First-principles data

TiV4Mo (Cmmm) by TM -> density of states within about 0.2 eV of the Fermi level 1.302 states/eV per atom
Ti3Ga5 (Pmmm) by WC -> density of states within about 0.2 eV of the Fermi level 0.539 states/eV per atom
CuZnO2 (P3m1) by WC -> density of states within about 0.2 eV of the Fermi level 0.687 states/eV per atom, mean Fermi velocity 2.130 10⁵ m/s
Sc5Pt4Li (P4/mmm), -1.6% biaxial strain in the (001) plane by PBEsol -> density of states within about 0.2 eV of the Fermi level 0.800 states/eV per atom, mean in-plane stress, positive in tension -2.862 GPa
Au4B (R-3m), -1.6% biaxial strain in the (0001) plane by LDA -> density of states within about 0.2 eV of the Fermi level 0.348 states/eV per atom
InAu2Sb (P4/mmm), +1% uniaxial strain along [100], other dimensions held by PBEsol -> density of states within about 0.2 eV of the Fermi level 0.399 states/eV per atom, mean Fermi velocity 10.58 10⁵ m/s, energy relative to the unstrained cell 0.877 meV/atom, uniaxial stress, positive in tension 1.164 GPa
V2Se3Te (R3m) by rVV10 -> density of states within about 0.2 eV of the Fermi level 0.401 states/eV per atom, spin polarisation near the Fermi level -63.15 %, largest spin moment on one atom 0.950 μB
Sr5Ca (P4/mmm) by r2SCAN -> density of states within about 0.2 eV of the Fermi level 1.431 states/eV per atom, elastic constant C11 12.57 GPa, elastic constant C12 13.06 GPa, elastic constant C13 10.20 GPa, elastic constant C33 15.14 GPa, elastic constant C44 11.45 GPa
Ag3C (P6322), on the lattice of Pd3C by LDA -> density of states within about 0.2 eV of the Fermi level 0.614 states/eV per atom
CoAl3 (P63/mmc), +2.25% uniaxial strain along [0001] by PBEsol -> density of states within about 0.2 eV of the Fermi level 0.222 states/eV per atom, energy relative to the unstrained cell 5.906 meV/atom, uniaxial stress, positive in tension 5.925 GPa
CaAu4Bi2 (R-3m) by PBEsol -> density of states within about 0.2 eV of the Fermi level 0.367 states/eV per atom
RuIrCu2Al2 (Fmm2) by HSE06 -> density of states within about 0.2 eV of the Fermi level 0.260 states/eV per atom
Ir8Cu (I4/mmm) by HSE12 -> density of states within about 0.2 eV of the Fermi level 0.684 states/eV per atom
Y2AuCu (Pmc21), on the lattice of La2AuCu by BLYP -> density of states within about 0.2 eV of the Fermi level 0.943 states/eV per atom
Ta (Fd-3m) by PBEsol -> density of states within about 0.2 eV of the Fermi level 1.063 states/eV per atom, shear modulus (Hill average) 65.93 GPa, Young's modulus (Hill average) 179.0 GPa, elastic constant C11 300.2 GPa, elastic constant C12 163.4 GPa, elastic constant C44 64.34 GPa; vs observed: Ta (Im-3m): shear modulus = 70 GPa, Young's modulus = 186 GPa (wire)
Zn2InSb2 (I4/mmm) by LDA -> density of states within about 0.2 eV of the Fermi level 0.327 states/eV per atom
MoWCo3 (Cc) by HSE06 -> density of states within about 0.2 eV of the Fermi level 0.632 states/eV per atom
Sc2Hf2CoIrCu2 (P-4m2), +3% biaxial strain in the (100) plane by r2SCAN -> density of states within about 0.2 eV of the Fermi level 0.689 states/eV per atom, energy relative to the unstrained cell 18.84 meV/atom, mean in-plane stress, positive in tension 5.846 GPa
Zn2Gd (Fd-3m) by r2SCAN -> density of states within about 0.2 eV of the Fermi level 0.497 states/eV per atom, largest spin moment on one atom 6.896 μB
RuAu2O5 (I4mm) by vdW-DF2 -> density of states within about 0.2 eV of the Fermi level 0.426 states/eV per atom
Hf2VSe4Te2 (P3m1) by rev-vdW-DF2 -> density of states within about 0.2 eV of the Fermi level 0.293 states/eV per atom, spin polarisation near the Fermi level 5.48 %, largest spin moment on one atom 0.978 μB
Sr2ZrAu3Sb4 (P-4m2), on the lattice of Sr2ZrPd3Sb4 by r2SCAN -> density of states within about 0.2 eV of the Fermi level 0.458 states/eV per atom, shear modulus (Hill average) 15.43 GPa, Young's modulus (Hill average) 43.94 GPa, elastic constant C11 102.4 GPa, elastic constant C12 86.90 GPa, elastic constant C13 92.04 GPa
SrPd3Ge (Imma) by vdW-DF-cx -> density of states within about 0.2 eV of the Fermi level 0.416 states/eV per atom
LaNbB4 (P6/mmm) by r2SCAN -> density of states within about 0.2 eV of the Fermi level 0.153 states/eV per atom, shear modulus (Hill average) 199.9 GPa, Young's modulus (Hill average) 449.2 GPa, elastic constant C11 488.2 GPa, elastic constant C12 16.62 GPa, elastic constant C13 97.47 GPa